DFT results

We ran PBEsol+DMFT on Nb_Fe in CuAl2-type FeSn2 (on 1 of 8 sublattice sites) (remark: not the ground state) and found that its largest lasting moment of a d shell in the paramagnet is 1.740 μB and its largest instantaneous moment of a d shell is 2.265 μB.
When Pd7 Si2 Sr3 (space group C2/m, no. 12) is calculated with vdW-DF3-opt2, the density of states within about 0.4 eV of the Fermi level is 0.393 states/eV per atom.